* SrNiAuZn2 (space group Cmcm): HSE06 (remark: doubtful) energy of mixing from SrAu2Zn2 and SrNi2Zn2 in the I4/mmm structure -13.97 meV/atom
* ZrTaSnS₆ (space group P3m1): r2SCAN+D3(BJ) lowest optical phonon at the zone centre (negative if imaginary) 23.13 cm⁻¹